triclinic Ir2Cu2Zn3 [P-1] by r2SCAN meta-GGA -> nearest-neighbour bond length d(Cu–Zn) 2.55 angstrom, nearest-neighbour bond length d(Ir–Zn) 2.57 angstrom
AgAu4Zn7 [P-1] by r2SCAN meta-GGA -> nearest-neighbour bond length d(Ag–Zn) 2.54 angstrom, nearest-neighbour Zn–Zn distance 2.54 angstrom, nearest-neighbour bond length d(Au–Zn) 2.62 angstrom
Ba2Cu2CoAmO7 [Pmm2] by r2SCAN+U -> nearest-neighbour bond length d(Co–O) 1.83 angstrom, nearest-neighbour bond length d(Cu–O) 1.94 angstrom, nearest-neighbour bond length d(Am–O) 2.40 angstrom, nearest-neighbour bond length d(Ba–O) 2.77 angstrom
hexagonal LaNi6Ge4 [P-6m2] by r2SCAN meta-GGA -> nearest-neighbour bond length d(Ni–Ge) 2.38 angstrom, nearest-neighbour bond length d(La–Ge) 3.01 angstrom
NaBaRu2O8 [C2/m] by r2SCAN meta-GGA -> nearest-neighbour bond length d(Ru–O) 1.74 angstrom, nearest-neighbour bond length d(Na–O) 2.31 angstrom, nearest-neighbour bond length d(Ba–O) 2.78 angstrom
monoclinic IrPtB [P21/m] by r2SCAN meta-GGA -> nearest-neighbour bond length d(Ir–B) 2.10 angstrom, nearest-neighbour bond length d(Pt–B) 2.19 angstrom
TiTcFeSb [F-43m] by r2SCAN meta-GGA -> nearest-neighbour bond length d(Tc–Sb) 2.66 angstrom, nearest-neighbour bond length d(Ti–Fe) 2.66 angstrom, nearest-neighbour bond length d(Ti–Tc) 2.66 angstrom
Mg4Zn2In5 [P2/m] by r2SCAN meta-GGA -> nearest-neighbour Zn–Zn distance 2.56 angstrom, nearest-neighbour bond length d(Zn–In) 2.85 angstrom, nearest-neighbour bond length d(Mg–Zn) 2.86 angstrom, nearest-neighbour bond length d(Mg–In) 3.08 angstrom
CaNiRuO6 [C2] by r2SCAN+U -> nearest-neighbour bond length d(Ni–O) 1.85 angstrom, nearest-neighbour bond length d(Ru–O) 1.88 angstrom, nearest-neighbour bond length d(Ca–O) 2.33 angstrom
monoclinic Ca2YNbO6 [P21/c] by r2SCAN meta-GGA -> nearest-neighbour bond length d(Nb–O) 1.99 angstrom, nearest-neighbour bond length d(Y–O) 2.23 angstrom, nearest-neighbour bond length d(Ca–O) 2.32 angstrom
Ra2IBrF2 [P4mm] by r2SCAN+rVV10 -> nearest-neighbour bond length d(Ra–F) 2.73 angstrom, nearest-neighbour bond length d(Br–F) 3.50 angstrom, nearest-neighbour bond length d(Ra–I) 3.60 angstrom
Na3ScPa2Te6 [C2/m] by r2SCAN+rVV10 -> nearest-neighbour bond length d(Sc–Te) 2.99 angstrom, nearest-neighbour bond length d(Pa–Te) 3.10 angstrom, nearest-neighbour bond length d(Na–Te) 3.15 angstrom
trigonal NaCuCdS2 [P3m1] by r2SCAN meta-GGA -> nearest-neighbour bond length d(Cu–S) 2.29 angstrom, nearest-neighbour bond length d(Cd–S) 2.54 angstrom, nearest-neighbour bond length d(Na–S) 2.88 angstrom
orthorhombic La7SbAs5 [Cmcm] by r2SCAN+rVV10 -> nearest-neighbour bond length d(La–As) 2.93 angstrom, nearest-neighbour bond length d(La–Sb) 3.23 angstrom
tetragonal La2Ag [I4/mcm] by r2SCAN meta-GGA -> nearest-neighbour Ag–Ag distance 3.04 angstrom, nearest-neighbour bond length d(La–Ag) 3.31 angstrom
monoclinic NaFeTiS3 [P21/m] by r2SCAN meta-GGA -> nearest-neighbour bond length d(Fe–S) 2.24 angstrom, nearest-neighbour bond length d(Ti–S) 2.46 angstrom, nearest-neighbour bond length d(Na–S) 2.82 angstrom
cubic Cs2AgAcCl6 [Fm-3m] by r2SCAN+rVV10 -> nearest-neighbour bond length d(Ag–Cl) 2.69 angstrom, nearest-neighbour bond length d(Ac–Cl) 2.84 angstrom, nearest-neighbour bond length d(Cs–Cl) 3.91 angstrom
tetragonal Y4Ni2Pd [I-42d] by r2SCAN meta-GGA -> nearest-neighbour bond length d(Y–Ni) 2.67 angstrom, nearest-neighbour bond length d(Y–Pd) 2.82 angstrom
orthorhombic TaNi2Te2 [Pnma] by r2SCAN+rVV10 -> nearest-neighbour Ni–Ni distance 2.38 angstrom, nearest-neighbour bond length d(Ni–Te) 2.50 angstrom, nearest-neighbour bond length d(Ni–Ta) 2.69 angstrom
Sr8AgGa2 [Cm] by r2SCAN meta-GGA -> nearest-neighbour bond length d(Sr–Ga) 3.22 angstrom, nearest-neighbour bond length d(Sr–Ag) 3.35 angstrom
orthorhombic ordered Ba0.5Ca0.5Ga [Cmcm] by r2SCAN meta-GGA -> nearest-neighbour Ga–Ga distance 2.50 angstrom, nearest-neighbour bond length d(Ca–Ga) 3.14 angstrom, nearest-neighbour bond length d(Ba–Ga) 3.53 angstrom
orthorhombic CaMg5Zn2 [Immm] by r2SCAN meta-GGA -> nearest-neighbour bond length d(Mg–Zn) 2.77 angstrom, nearest-neighbour bond length d(Ca–Zn) 3.21 angstrom
monoclinic K2YUTe4 [P2/m] by r2SCAN+rVV10 -> nearest-neighbour bond length d(Y–Te) 3.11 angstrom, nearest-neighbour bond length d(U–Te) 3.17 angstrom, nearest-neighbour bond length d(K–Te) 3.46 angstrom
tetragonal La4SnS3 [I4/mmm] by r2SCAN+rVV10 -> nearest-neighbour bond length d(La–S) 2.92 angstrom, nearest-neighbour bond length d(La–Sn) 3.04 angstrom
Ta3W2Fe [P4/mmm] by r2SCAN meta-GGA -> nearest-neighbour bond length d(Ta–Fe) 2.71 angstrom, nearest-neighbour bond length d(Ta–W) 2.77 angstrom
trigonal Co2IrSb6 [P-31m] by r2SCAN meta-GGA -> nearest-neighbour bond length d(Co–Sb) 2.50 angstrom, nearest-neighbour bond length d(Ir–Sb) 2.63 angstrom
NiHfTe [Cmcm] by r2SCAN+rVV10 -> nearest-neighbour Ni–Ni distance 2.38 angstrom, nearest-neighbour bond length d(Ni–Te) 2.51 angstrom, nearest-neighbour bond length d(Ni–Hf) 2.65 angstrom
tetragonal ScZr2Ru3 [P4/mmm] by r2SCAN meta-GGA -> nearest-neighbour bond length d(Zr–Ru) 2.77 angstrom, nearest-neighbour bond length d(Sc–Ru) 2.82 angstrom
Ti2Ta3B6 [Cmmm] by r2SCAN meta-GGA -> nearest-neighbour B–B distance 1.81 angstrom, nearest-neighbour bond length d(Ti–B) 2.32 angstrom, nearest-neighbour bond length d(Ta–B) 2.38 angstrom
cubic GaHf4S8 [F-43m] by r2SCAN meta-GGA -> nearest-neighbour bond length d(Ga–S) 2.36 angstrom, nearest-neighbour bond length d(Hf–S) 2.52 angstrom
monoclinic Tl2Pu2TeSe6 [C2/m] by r2SCAN+rVV10 -> nearest-neighbour bond length d(Te–Se) 2.81 angstrom, nearest-neighbour bond length d(Pu–Se) 2.91 angstrom, nearest-neighbour bond length d(Tl–Se) 3.25 angstrom
orthorhombic Ti2MnRh5 [Pbam] by r2SCAN meta-GGA -> nearest-neighbour bond length d(Mn–Rh) 2.58 angstrom, nearest-neighbour bond length d(Ti–Rh) 2.61 angstrom